Calculated properties

Compound & Symmetry & Theory & Result \\
\hline
MgFeCu2 & P-1 & r²SCAN & density ρ 6.33 g/cm³; energy relative to the most stable decomposition products 59 meV per atom; cohesive energy 3.58 eV per atom; density of states at the Fermi level 0.47 per eV per atom \\
VTi$_{2}$TeSe$_{4}$ & P$\bar{1}$ & r2SCAN+rVV10 & density ρ 5.68 g/cm³; energy relative to the most stable decomposition products 28 meV per atom; cohesive energy 4.66 eV per atom; density of states at the Fermi level 0.51 per eV per atom \\
VTi$_{3}$N$_{5}$ & Cm & r²SCAN & density ρ 4.88 g/cm³; cohesive energy 6.31 eV per atom; density of states at the Fermi level 0.165 per eV per atom \\
Zr$_{3}$O$_{7}$ & Immm & r2SCAN+rVV10 & density ρ 5.86 g/cm³; energy relative to the most stable decomposition products 278 meV per atom; cohesive energy 6.94 eV per atom \\
HgZnF4 & Cmc21 & r²SCAN & density ρ 7.38 g/cm³; energy relative to the most stable decomposition products 76 meV per atom; cohesive energy 2.91 eV per atom \\
ScAg$_{2}$Cl$_{7}$ & P$\bar{1}$ & r2SCAN+rVV10 & density ρ 3.41 g/cm³; energy relative to the most stable decomposition products 57 meV per atom; cohesive energy 3.27 eV per atom \\
Al$_{3}$Re$_{5}$Hf$_{2}$ & R$\bar{3}$m & r²SCAN & density ρ 14.68 g/cm³; energy relative to the most stable decomposition products 358 meV per atom; cohesive energy 6.23 eV per atom; density of states at the Fermi level 0.89 per eV per atom \\
SrB$_{2}$O$_{5}$H$_{2}$ & P2$_{1}$ & r2SCAN+rVV10 & density ρ 3.69 g/cm³; energy relative to the most stable decomposition products 49 meV per atom; cohesive energy 5.72 eV per atom \\